Computed values

O_C–O_C in C (space group Fd-3m, cubic) (charge -1, spin 1/2, about Cs symmetry, nucleus: C with 3 C at 1.48 to 1.49 Å, with the most spin) was studied in PBEsol on HSE06 geometries, where its isotropic ¹³C hyperfine coupling a equals 109 MHz, its axial ¹³C hyperfine coupling b (A∥ = a + 2b) equals 49.9 MHz and its net spin on the atom (in its Voronoi cell) equals 0.423 electrons.
The point defect Ta_i in 4H-SiC (space group P63mc, hexagonal) (4H polytype, charge +2, spin 1/2, about Cs symmetry, nucleus: C with 4 Si at 1.86 to 2.06 Å and 1 Ta at 2.19 Å, 2.19 Å from the atom with the most spin, mean of 2 alike) was studied in r2SCAN on HSE06 geometries (remark: in a test radical the isotropic part was over 25% off the all-electron value), where its isotropic ¹³C hyperfine coupling a equals 5.00 MHz and its axial ¹³C hyperfine coupling b (A∥ = a + 2b) equals 5.49 MHz.